Calculated properties

| Crystal | Case | Theory | Remark | Result |
|---|---|---|---|---|
| monoclinic P21/c ZrO₂ co-doped with Ba (6.25%) and Ta (12.5%) on the cation sublattice | no applied stress, one SQS realization with cell contents Zr₂₆Ta₄Ba₂O₆₄ | r2SCAN+rVV10 | - | mean Bader charge of Ta 3.01 e; mean Bader charge of Zr 2.68 e; mean Bader charge of Ba 1.54 e; mean Bader charge of O -1.33 e |
| tetragonal (P42/nmc) HfO₂ co-doped with 3.12 at.% Ba and 6.25 at.% Ta (cation basis) | no applied stress, one SQS realization with cell contents Hf₂₉Ta₂BaO₆₄ | r2SCAN+rVV10 | the tetragonal cell is distorted, and is tetragonal only on average | mean Bader charge of Ta 3.02 e; mean Bader charge of Hf 2.74 e; mean Bader charge of Ba 1.53 e; mean Bader charge of O -1.36 e |